DFT results

r²SCAN gives double perovskite Ba2LuReO6 a states at Fermi level with spin-orbit coupling of 0.37 per eV per atom.

r²SCAN gives Bi2InO6 (space group P321) a states at Fermi level with spin-orbit coupling of 0.20 per eV per atom.

r²SCAN gives Mn3Pt12Sn (space group P4/mmm) a states at Fermi level with spin-orbit coupling of 0.70 per eV per atom.

r²SCAN gives Pt4AuZn10 (space group R-3m) a states at Fermi level with spin-orbit coupling of 0.27 per eV per atom.

r²SCAN predicts that Ni2AuGa (space group P4/mmm) has a states at Fermi level with spin-orbit coupling of 0.31 per eV per atom.

r²SCAN gives Hg3SnH4 (space group P-1) a states at Fermi level with spin-orbit coupling of 0.14 per eV per atom.

r²SCAN predicts that Au3GaAl2 (space group P21/m) has a states at Fermi level with spin-orbit coupling of 0.24 per eV per atom.

r2SCAN+rVV10 gives Y6RuTe5 (space group C2/m) a states at Fermi level with spin-orbit coupling of 0.39 per eV per atom.

r2SCAN+rVV10 gives Rb3U3SnSe8 (space group R-3m) a states at Fermi level with spin-orbit coupling of 0.31 per eV per atom.

r²SCAN predicts that NiIrAu (space group P4/nmm) has a states at Fermi level with spin-orbit coupling of 0.76 per eV per atom.

r²SCAN predicts that Ta2Ru5Si (space group Pbam) has a states at Fermi level with spin-orbit coupling of 0.52 per eV per atom and a cohesive energy with spin-orbit coupling of 6.78 eV/atom.

r²SCAN gives Hf5Mn4Cu (space group P4/mmm) a states at Fermi level with spin-orbit coupling of 0.85 per eV per atom and a cohesive energy with spin-orbit coupling of 4.74 eV/atom.